tetragonal CuAlTi2O6 in P4/mmm, no. 123
functional: DFT (PBE)
atomic volume: 11.1 A^3/atom